DFT results

Compound; Case; Method; Remark; Areal density of contacts from the film's Zr to the electrode's Mo [per nm²]; Shortest length of contacts from the film's Zr to the electrode's Mo [Å]; Mean length of contacts from the film's Zr to the electrode's Mo [Å]
MFM capacitor at V = 0 (film: Pca21 Hf0.5Zr0.5O2 (001), both electrodes: Mo (110)); 8 cation planes thick, ordered alloy, bcc Mo strained to fit the film, abrupt single-domain model, polarization counted from cubic fluorite, with W in place of the metal of the electrode's first plane at its top interface, polarized toward the top interface, at the interface that the polarization points away from; r2SCAN+rVV10; not checked against measurements; 13.9; 2.95; 3.42